Compound, System, Method, Remark, Reaction energy without zero-point or thermal corrections [eV], Gibbs free energy change at 200 °C for gaseous reactants and products each at 1 bar [eV], Gibbs free energy change at 300 °C for gaseous reactants and products each at 1 bar [eV], Gibbs free energy change at 400 °C for gaseous reactants and products each at 1 bar [eV]
the reaction Co(acac)3(g) + 2 SiHCl3(g) + 3/2 H2(g) → CoSi(s) + SiCl4(g) + 6 C2H4(g) + 3 CO2(g) + 2 HCl(g), acac: acetylacetonate, rev-vdW-DF2, "this method missed its lab check, putting depositions too far uphill", 4.40, -1.52, -2.69, -3.83
reaction Ir(CH2CHCH2)(CO)3(g) → Ir(s) + 13/4 C(s) + 3/2 CO2(g) + 5/4 CH4(g), -, RPBE//rev-vdW-DF2, "this method missed its lab check, putting depositions too far uphill", -2.73, -3.43, -3.56, -3.69
the reaction 3 Rh(Me-amd)(CO)2(g) + 4 SiH3N(CH3)2(g) → Rh3Si4(s) + 3 CH3NCCH2(g) + 4 CH3NCH2(g) + 3 HCN(g) + 6 CO(g) + 25/2 H2(g), "Me-amd: N,N'-dimethylacetamidinate", rev-vdW-DF2, "this method missed its lab check, putting depositions too far uphill", 14.28, -2.02, -4.86, -7.72
the reaction Mo(CH2CHCH2)Cp(CO)2(g) + 18 H2O(g) → Mo(s) + 10 CO2(g) + 23 H2(g), -, r2SCAN+rVV10//rev-vdW-DF2, "this method missed its lab check, putting depositions too far uphill", 9.14, -1.86, -3.32, -4.84
reaction 1/2 Mo3Si(s) + MoOCl4(g) → 2 MoCl2(s) + 1/2 SiO2(s) + 1/2 Mo(s), -, rev-vdW-DF2, "this method missed its lab check, putting depositions too far uphill", -3.54, -2.34, -2.11, -1.88
the reaction TiCpCl3(g) + 2 SiH3CH3(g) → TiSi2(s) + 7/5 CpH(g) + 14/5 H2(g) + 3 HCl(g), -, RPBE//rev-vdW-DF2, "this method missed its lab check, putting depositions too far uphill", 4.79, 2.14, 1.67, 1.20
reaction 31 Ni(CH2CHCH2)Cp(g) + 12 SiCl4(g) + 55 H2(g) → Ni31Si12(s) + 31 CpH(g) + 31 CH3CHCH2(g) + 48 HCl(g), -, rev-vdW-DF2, "this method missed its lab check, putting depositions too far uphill", -15.59, -26.61, -29.96, -33.05
reaction TiCpCl3(g) + 3/2 [AlI3]2(g) + 9/2 H2(g) → TiAl(s) + AlCp(g) + AlCl3(g) + 9 HI(g), -, rev-vdW-DF2, "this method missed its lab check, putting depositions too far uphill", 11.41, 8.12, 7.51, 6.92